Formula & Symmetry & System & Theory & Remark & Result \\
\hline
MnSi2 & P6222 & - & r²SCAN+rVV10 & - & E$_{f}$ -0.2 eV atom⁻¹ \\
LiYBr$_{4}$ & C2/m & - & r²SCAN+D3(BJ) & - & average volume per atom 29 Å3/atom \\
Ti3Mo3IrCu & R3 & - & PET-MAD-S 1.6 (machine-learned potential) & - & bulk modulus 183 GPa \\
CaMg$_{5}$P$_{4}$ & P-3m1 & (0001) plane strained biaxially by +0.8% & DFT-PBEsol & without LO-TO splitting & ω$_{max}$(Γ) 342 1/cm \\
LiAgGa$_{2}$Te$_{4}$ & I-42m & - & DFT-PBEsol & - & θ$_{D}$^el 179.4 K \\
SnB$_{2}$O$_{3}$H$_{2}$ & P31m & - & DFT-r2SCAN & doubtful: it includes the strain energy of another functional's geometry & E$_{f}$ -1.5 eV atom⁻¹ \\
Cr3Bi2 & R-3m & - & PET-OMat-S (machine-learned potential) & - & bulk modulus 68 GPa \\
Nb$_{4}$Mo & I4/m & (001) plane strained biaxially by -1% & DFT-PBEsol & - & density of electronic states g(E) within roughly 0.2 eV on either side of the Fermi level 1.107 states/eV per atom; strain energy 2.490 meV/atom; avg. in-plane stress (+ = tension) -2.682 GPa \\
Rb$_{2}$AgRhF$_{6}$ & Fm-3m & - & DFT-HSE06 & - & mass density 4.870 g/cc; mean distance to the closest neighbouring atom 2.251 Å; a 8.776 Å; average distance from the Ag site to its 6 nearest neighbors 2.405 Å \\
SrCa$_{3}$Te$_{2}$S$_{2}$ & Cmmm & (001) plane strained biaxially by -0.75% & PET-MAD-S 1.6 (machine-learned potential) & - & average volume per atom 29 Å3/atom \\
Ag$_{2}$SnS$_{2}$Te & Cmc2$_{1}$ & - & DFT-HSE06 & - & theoretical band gap 1.2 eV \\
WMoSiGe$_{3}$ & Cm & [100] axis strained uniaxially by -1% & HSEsol & - & density of electronic states g(E) within roughly 0.2 eV on either side of the Fermi level 0.065 states/eV per atom; strain energy 2.061 meV/atom; uniaxial stress σ (positive in tension) -4.664 GPa \\